Computed values

Within r2SCAN on HSE06 geometries, Ca replacing Y in cubic yttrium oxide (Ia$\bar{3}$) (charge 0, spin 1/2, on the Y site with 6 O at a mean 2.28 Å, about C1 symmetry, nucleus: O with 3 Y at 2.30 to 2.53 Å and 1 Ca at 2.52 Å, with the most spin) (remark: a lower, rearranged state exists; in a test radical the isotropic part was over 25% off the all-electron value) is found to have an isotropic ¹⁷O hyperfine constant A$_{iso}$ of -69.6 MHz and an electron–nuclear dipolar coupling constant T for ¹⁷O (A∥ = A$_{iso}$ + 2T) of -94.5 MHz.